## α-cristobalite SiO2(101) with 4.9 single silanols per nm², reaction O-V(NMe2)3* + H2O → O-V(NMe2)2(OH)* + HNMe2 (co-reactant's ligand exchange; following O-H* + V(NMe2)4 → O-V(NMe2)3* + HNMe2; the grafted V is bonded to one O of the surface), 1.63 nm² cell
transition-state theory on HSE06-D3(BJ)//r2SCAN+rVV10 results
remark: r2SCAN+rVV10 missed its lab check on barriers; the products lie above the transition state; the reference surface isn't in its lowest form; the reference surface relaxed to a lower form
log10 of the rate constant in s⁻¹ from the adsorbed state at 300 °C: 9.2
log10 of the rate constant in s⁻¹ from the adsorbed state at 400 °C: 9.6

## bare RuO2(110), ordered monolayer of the phosphonic acid C6H7O3P (R-PO(OH)2 → RPO3H* + H*, R = phenyl, H* on a surface anion), 2.55 molecules per nm², 1 per cell
r2SCAN+rVV10 on rev-vdW-DF2 geometries results
remark: this kind of calculation missed its lab check; r2SCAN+rVV10's magnetism here may be an artefact; such changes were mostly too negative; without spin, though the layer may be magnetic
work-function modification Δϕ due to the coating: -0.98 eV

## moly disilicide (P6₂22, no. 180), C40, tension ∥ [0001], all other σij = 0
RPBE results
remark: treated as a metal, though r2SCAN gives it a small gap; past the first instability in r2SCAN
true tensile stress at 30% strain: 33.0 GPa
true tensile stress at 32.5% strain: 32.4 GPa

## Y₂O₃ (bulk) (Ia-3), etch reaction 1/2 Y2O3(s) + 3 CH3OH(g) → Y(OCH3)3(g) + 1.5 H2O(g)
rev-vdW-DF2//r2SCAN+rVV10 results
remark: only r2SCAN+rVV10 has a lab check's verdict
net reaction energy per atom removed: 2.60 eV

## Re on Ta's site in amorphous Ta50C25N25, mean over sites
r²SCAN results
remark: not checked against measurements; a learned potential made the glass
site-substitution energy against elemental bulk Re and Ta: 1.56 eV

## gas-phase dissociative ionization e⁻ + Fe(C2Me2)(CO)4 → Fe(CO)4 + MeC≡CMe⁺ + 2 e⁻, C2Me2: 2-butyne
PBE0-D3(BJ)//ωB97X-D3(BJ) results
remark: not checked against measurements; the double hybrid and the other functionals disagree; a ground state's spin is unsure
reaction threshold energy from thermochemistry at 0 K: 10.16 eV

## vanadium disilicide (P6₂22, no. 180), He interstitial defect, lowest-energy site, relative to He gas
PBEsol on rescaled r2SCAN geometries results
remark: not checked against measurements
heat of solution without zero-point correction: 4.91 eV
energy of dissolution (r2SCAN ZPVE included): 5.03 eV

## beta-gallia, complex of a Cl dopant on an O site and a Be dopant on a Ga site, most stable geometry for each charge state
r²SCAN results
remark: the spin is unsure; not checked against measurements
trace of the relaxation volume tensor for q = +2, EF at the VBM: 2.8 Å^3
relaxation volume (charge state +2, electron reservoir at the CBM): 17.2 Å^3
linear strain dependence of the formation energy under in-plane biaxial tension on (001), defect charge +2, Fermi level pinned at the valence band edge: 90 meV/%
strain derivative of the defect formation energy under uniaxial tension along [100], charge state +2, Fermi level at the VBM: 88 meV/%

## θ-aluminium oxide (C2/m, no. 12), complex of a H interstitial defect and a Hf dopant on an Al site, most stable geometry for each charge state
HSE06 results
remark: not checked against measurements
P_min (q = 0), lowest principal value of the elastic dipole tensor Pij (P > 0 for expansion): 13.2 eV
middle principal value of the elastic dipole tensor Pij at q = 0 (positive = expands the crystal): 19.0 eV
largest principal value of the elastic dipole tensor in charge state 0 (positive for lattice expansion): 19.9 eV

## Rh(CH₂CHCH₂)(CO)₂(ads) → Rh(CH₂CHCH)(CO)₂(ads) + H(ads) on Rh(211) at a H precoverage of 11.2 nm⁻², surface cell area 1.07 nm²
harmonic transition-state theory on RPBE//rev-vdW-DF2 results
remark: the layer rearranges into a higher form than its reference, and a lower one may exist; may be too fast, as any rise to the separated fragments isn't counted
decadic logarithm of the forward rate coefficient in s⁻¹ at 200 °C: 7.6
decadic logarithm of the forward rate coefficient in s⁻¹ at 300 °C: 8.6
decadic logarithm of the forward rate coefficient in s⁻¹ at 400 °C: 9.3
log10 γ (reaction probability per gas-phase collision with the surface, no blocking by the layer, 300 °C): -0.9

## amorphous oxide with a metal composition of In:Ga:Zn = 1:3:6, Zn atom (bonded to 4 O at 1.94 to 2.03 Å), defect-free, melt-quenched sample 8
r2SCAN with semicore states results
remark: such values missed their lab check; a learned potential made the glass
⁶⁷Zn quadrupolar coupling constant C_Q: 20.9 MHz

## bare Ta(110), ordered monolayer of the carboxylic acid C12H22O2 (R-COOH → RCOO* + ½ H2, R = undec-10-enyl), 3.72 molecules per nm², 2 per cell
optB88-vdW on rev-vdW-DF2 geometries results
remark: this kind of calculation missed its lab check; such changes were mostly too negative; noisy by about 0.05 eV; a carboxylate has bent over, and binds through its carbon too
work-function modification Δϕ due to the coating: -1.06 eV

## Ni at the Ir(111)/TiN(111) coincidence interface with N-terminated TiN, 1 solute per 1.02 nm², 16:13 surface unit cell match, twist angle 13.9°, TiN strain 0.8% and 0.8%
RPBE results
remark: the same calculation in r2SCAN missed its lab check; an idealized interface, with no sites tried inside the TiN
solute-induced change in the work of separation per solute atom in the Rice-Wang model, solute on the TiN side after fracture (negative = embrittling): 0.73 eV

## amorphous HfO2 with 6.7 OH per nm², Si atom (bonded to 4 I, and to 2 O of the surface) of intact adsorbed SiI4, coverage 0.84 per nm²
PBEsol ΔSCF on r2SCAN+rVV10 geometries results
remark: not checked against measurements; one small patch, and a learned potential made the glass; at best metastable, as a reacted form is lower
ΔEB(Si 2p3/2) relative to Si bound to 4 I in SiI₄(g): -1.85 eV

## reaction Ru(PhEt)(chd)(g) + 16 H2O(g) → Ru(s) + C6H6(g) + 8 CO2(g) + 22 H2(g), PhEt: ethylbenzene, chd: 1,3-cyclohexadiene
RPBE//rev-vdW-DF2 results
remark: this method missed its lab check, putting depositions too far uphill
electronic energy of reaction: 6.28 eV
ΔG at 200 °C with each gas at 1 bar: -5.03 eV
ΔG at 300 °C with each gas at 1 bar: -6.57 eV
ΔG at 400 °C with each gas at 1 bar: -8.16 eV

## clean (101̄0)-oriented GaN surface, reaction B(C2H5)3(g) → B(C2H5)2* + C2H5* (dissociative adsorption; B(C2H5)2 goes to the N atom and C2H5 to the Ga atom) at two top atoms that face each other across a trough (bare Ga and bare N), 1.32 nm² surface cell
r2SCAN+rVV10 results
difference in zero-point energy between the transition state and the adsorbed state: -0.04 eV
ZPE correction to the apparent activation barrier, measured from the separated reactants: -0.06 eV
change in zero-point energy on adsorption, before reaction: -0.03 eV
zero-point vibrational energy (ZPVE) correction to the reaction energy of the product relative to the separated reactants: -0.03 eV